Computed values

orthorhombic ScFe$_{5}$Ga$_{7}$ intermetallic (space group Imm2), neutral Fe-on-Ga antisite defect (next to 5 Fe, 5 Ga and 2 Sc), 26-atom supercell, referenced to the pure elements by HSE06 hybrid DFT (remark: doubtful: it includes the strain energy of another functional's geometry) => E$_{form}$ 0.15 eV
cubic magnesium titanium oxide MgTi$_{4}$O$_{8}$ (space group F$\bar{4}$3m), (001) face, d$_{slab}$ = 4.2 Å by DFT-LDA => work function Φ 3.73 eV
rhombohedral titanium selenide Ti$_{2}$Se$_{3}$ (space group R$\bar{3}$c) by DFT-LDA => average DOS within approximately ±0.2 eV of the Fermi level 0.792 states/eV per atom
trigonal CV$_{2}$ (space group P$\bar{3}$m1), Bi on the vanadium site, 16.7% Bi substitution by HSE06 hybrid DFT => average DOS within approximately ±0.4 eV of the Fermi level 0.342 states/eV per atom
Ag2In2Te3Se (space group C2) by DFT (PBEsol) => G$_{Hill}$ 14.44 GPa, isotropic Young's modulus in the Voigt–Reuss–Hill (VRH) scheme 39.25 GPa, maximum zone-centre vibrational frequency of the computational cell 188.7 1/cm, mixing enthalpy with respect to I$\bar{4}$2d AgInTe$_{2}$ and I$\bar{4}$2d AgInSe$_{2}$ 5.757 meV atom⁻¹, isotropic Poisson ratio (VRH) 0.359, longitudinal acoustic velocity (polycrystalline average) 3.316 km/s
tetragonal zirconium titanium oxide Zr$_{2}$TiO$_{6}$ (space group P4$_{2}$/mnm) by DFT (PBEsol) => V/N 11.9 Å^3/atom
BaPt2Zn2 (space group I4/mmm) by MACE-MPA-0 (machine-learned potential) => bulk modulus 82 GPa
Cr3Ir (space group Pm-3n), Ta substituting for Cr, 1 in 24 by DFT (PBEsol) => average DOS within approximately ±0.4 eV of the Fermi level 1.347 states/eV per atom
monoclinic Ge$_{6}$Si$_{5}$C (space group Pm), As on the Si site (site 2 of 5), 1/10 substitution by HSEsol => average DOS within approximately ±0.4 eV of the Fermi level 0.117 states/eV per atom
orthorhombic ruthenium palladium oxide RuPdO$_{4}$ (space group Cmmm), (010) face, d$_{slab}$ = 9.5 Å by r2SCAN meta-GGA => specific surface energy 1.13 J/m2
Sr2Zn6Ga3, (10-10) film, about 13 Å thick (on the ordered crystal's own axes) by DFT (PBEsol) => average DOS within approximately ±0.2 eV of the Fermi level 0.428 states/eV per atom
trigonal zirconium vanadium iodide ZrVI$_{6}$ (space group P$\bar{3}$1m), Br on the I site, 1/18 substitution by B1WC (remark: not the ground state) => calculated widest DOS gap near the Fermi level E$_{F}$ 1.436 eV, calculated HOMO-LUMO gap 1.436 eV, total spin moment m$_{s}$ of the cell 9 μ_B, max. atomic spin moment m$_{s}$ 2.533 μ_B